DFT results

| Crystal | Symmetry | Theory | Remark | Result |
|---|---|---|---|---|
| interface of Hg0.6875Zn0.1875Mg0.125S0.0625Te0.9375 with Cd0.625Zn0.375Te, strained to CdTe (110) | - | HSE06 with spin–orbit coupling | - | conduction band offset (second layer relative to the first layer) 0.778 eV; valence band offset (first layer relative to the second layer) 0.202 eV; calculated band gap of the first layer 0.225 eV; calculated band gap of the second layer 1.21 eV |
| GaN/amorphous Al0.7Ta0.3O1.8 interface | - | dielectric-dependent PBE0 | a learned potential made the glass | calculated electronic band gap of the insulating layer 6.64 eV |
| LaSnBi | P4/nmm | r2SCAN meta-GGA | - | E_f -0.72 eV/atom |
| AgI(110) [F-43m] with a TaC(100) [Fm-3m] overlayer | - | r²SCAN+rVV10 with HSE06 band edges | this method failed a lab check: a barrier's change between two metals on one substrate | Schottky barrier to the conduction band 0.592 eV; Schottky barrier to the valence band 1.68 eV |
| LaS(100) [Fm-3m]/LaZn(100) [Pm-3m] interface | - | r²SCAN+rVV10 | - | work of separation 1.43 J m-2; closest atomic contact across the interface 2.45 Å; contact potential difference V_CPD -2.03 eV |
| monolayer HfSe2 on Rh(100) | - | r²SCAN+rVV10 | - | W_ad (unrelaxed) 1.47 J m-2; interface distance d 2.19 Å; contact work function 5.19 eV; vacuum level (VL) shift due to the added sheet -0.263 eV |
| NaYS2(0001) [R-3m]/Mg3Sb2(0001) [P-3m1] interface | - | r²SCAN+rVV10 | - | work of separation 0.843 J m-2; closest atomic contact across the interface 2.54 Å; dipole potential step across the interface -2.84 eV |
| Sc2ZrTe4 | C2/m | r²SCAN+rVV10 | - | net spin moment 0.00 Bohr magnetons per atom |
| Sc6Co2Si | P-62m | r2SCAN meta-GGA | the magnetic order is undecided | maximum on-site magnetic moment 1.43 μ_B; net magnetization 0.00 T; unsigned degree of spin polarisation at E_F 0.00 %; energy of the lowest non-ferromagnetic order relative to the ferromagnetic state -1 meV per magnetic atom |
| AlInN2(010) [Pmc2_1] [wurtzite (10-10)]/TlF(100) [Pbcm] heterojunction | - | r²SCAN+rVV10 with HSE06 band edges | - | valence band offset (film relative to the substrate) 0.788 eV; conduction band offset (film relative to the substrate) -0.192 eV |
| MgAg(110) [Pm-3m]/CaO(100) [Fm-3m] interface, fit 2 | - | r²SCAN+rVV10 | - | closest atomic contact across the interface 2.19 Å; dipole potential step across the interface 2.38 eV |
| Pm-3m CuAu3(111) on Fd-3m Si(111) | - | r²SCAN+rVV10 | - | closest atomic contact across the interface 2.38 Å; dipole potential step across the interface 0.141 eV |
| P4/mmm MnAl(201) on P-62m CaP(10-10) | - | r²SCAN+rVV10 | this method failed a lab check: work of separation | work of separation 2.01 J m-2 |
| AlSb(110) [F-43m]/InGaSb2(112) [P-4m2] [zincblende (110)] heterojunction | - | r²SCAN+rVV10 with HSE06 band edges | - | valence band offset (film relative to the substrate) -0.621 eV; conduction band offset (film relative to the substrate) 0.821 eV |
| In0.5Ga0.5P/In0.125Al0.8125Ga0.0625P on GaAs(001) | - | HSE06 with spin–orbit coupling | - | conduction band offset (second layer relative to the first layer) -0.318 eV; valence band offset (first layer relative to the second layer) 0.324 eV; calculated band gap of the first layer 1.94 eV; calculated band gap of the second layer 1.95 eV |
| GaN/amorphous Al0.7La0.3O0.91N0.39 interface | - | r2SCAN meta-GGA | a learned potential made the glass | insulator mass density ρ 4.21 g/cm³; electronic dielectric constant of the gate insulator 3.75 |